First-principles data

Calculations on Hf5Si3 in No. 193 with DFT (PBEsol) (remark: doubtful: two programs disagree under PBEsol) yield a refractive index n (λ = 589 nm) of 3.477 and an extinction coefficient at 589 nm of 3.132.
Calculations on W2C in P-31m (+2% biaxial strain in the (11-20) plane) with DFT (r2SCAN) yield a refractive index n (λ = 589 nm) of 3.405 and a refractive index n (λ = 193 nm) of 2.232.